Computed values

- gaseous InH(NH3), name: amminehydridoindium: G0W0@ωB97X-D3(BJ)//ωB97X-D3(BJ) (remark: not checked against measurements) EB of occupied level 2 (numbered from the HOMO, degenerate levels grouped) 10.6 eV, EB of occupied level 3 (numbered from the HOMO, degenerate levels grouped) 13.1 eV, EB of occupied level 4 (numbered from the HOMO, degenerate levels grouped) 17.6 eV, EB of occupied level 5 (numbered from the HOMO, degenerate levels grouped) 23.3 eV, EB of occupied level 6 (numbered from the HOMO, degenerate levels grouped) 28.6 eV
- gaseous [AlH3]2, name: aluminium trihydride dimer: G0W0@ωB97X-D3(BJ)//ωB97X-D3(BJ) (remark: not checked against measurements) EB of occupied level 2 (numbered from the HOMO, degenerate levels grouped) 11.9 eV, EB of occupied level 3 (numbered from the HOMO, degenerate levels grouped) 12.2 eV, EB of occupied level 4 (numbered from the HOMO, degenerate levels grouped) 12.8 eV, EB of occupied level 5 (numbered from the HOMO, degenerate levels grouped) 14.0 eV, EB of occupied level 6 (numbered from the HOMO, degenerate levels grouped) 17.6 eV
- gaseous InMe2(dmp), name: (3-dimethylaminopropyl)dimethylindium (DADI): G0W0@ωB97X-D3(BJ)//ωB97X-D3(BJ) (remark: not checked against measurements) EB of occupied level 2 (numbered from the HOMO, degenerate levels grouped) 8.6 eV, EB of occupied level 3 (numbered from the HOMO, degenerate levels grouped) 9.7 eV, EB of occupied level 4 (numbered from the HOMO, degenerate levels grouped) 11.8 eV, EB of occupied level 5 (numbered from the HOMO, degenerate levels grouped) 11.8 eV, EB of occupied level 6 (numbered from the HOMO, degenerate levels grouped) 12.3 eV, EB of occupied level 7 (numbered from the HOMO, degenerate levels grouped) 13.0 eV
- gaseous SbMe2(SMe), name: (methanethiolato)dimethylantimony: G0W0@ωB97X-D3(BJ)//ωB97X-D3(BJ) (remark: not checked against measurements) EB of occupied level 2 (numbered from the HOMO, degenerate levels grouped) 8.9 eV, EB of occupied level 3 (numbered from the HOMO, degenerate levels grouped) 10.5 eV, EB of occupied level 4 (numbered from the HOMO, degenerate levels grouped) 10.9 eV, EB of occupied level 5 (numbered from the HOMO, degenerate levels grouped) 12.3 eV, EB of occupied level 6 (numbered from the HOMO, degenerate levels grouped) 14.0 eV, EB of occupied level 7 (numbered from the HOMO, degenerate levels grouped) 14.5 eV
- gaseous Zn(OMe)2, name: dimethoxozinc: G0W0@ωB97X-D3(BJ)//ωB97X-D3(BJ) (remark: not checked against measurements) EB of occupied level 2 (numbered from the HOMO, degenerate levels grouped) 10.6 eV, EB of occupied level 3 (numbered from the HOMO, degenerate levels grouped) 10.9 eV, EB of occupied level 4 (numbered from the HOMO, degenerate levels grouped) 14.3 eV, EB of occupied level 5 (numbered from the HOMO, degenerate levels grouped) 14.5 eV, EB of occupied level 6 (numbered from the HOMO, degenerate levels grouped) 15.2 eV, EB of occupied level 7 (numbered from the HOMO, degenerate levels grouped) 15.3 eV
- gaseous AlF3(PMe3), name: trifluoro(trimethylphosphine)aluminium: G0W0@ωB97X-D3(BJ)//ωB97X-D3(BJ) (remark: not checked against measurements) EB of occupied level 2 (numbered from the HOMO, degenerate levels grouped) 13.5 eV, EB of occupied level 3 (numbered from the HOMO, degenerate levels grouped) 13.5 eV, EB of occupied level 4 (numbered from the HOMO, degenerate levels grouped) 13.6 eV, EB of occupied level 5 (numbered from the HOMO, degenerate levels grouped) 14.2 eV, EB of occupied level 6 (numbered from the HOMO, degenerate levels grouped) 14.5 eV, EB of occupied level 7 (numbered from the HOMO, degenerate levels grouped) 14.9 eV
- gaseous SnMe3(OPh), name: trimethyl(phenoxo)tin: G0W0@ωB97X-D3(BJ)//ωB97X-D3(BJ) (remark: not checked against measurements) EB of occupied level 2 (numbered from the HOMO, degenerate levels grouped) 8.9 eV, EB of occupied level 3 (numbered from the HOMO, degenerate levels grouped) 10.3 eV, EB of occupied level 4 (numbered from the HOMO, degenerate levels grouped) 10.5 eV, EB of occupied level 5 (numbered from the HOMO, degenerate levels grouped) 10.8 eV, EB of occupied level 6 (numbered from the HOMO, degenerate levels grouped) 11.4 eV, EB of occupied level 7 (numbered from the HOMO, degenerate levels grouped) 12.3 eV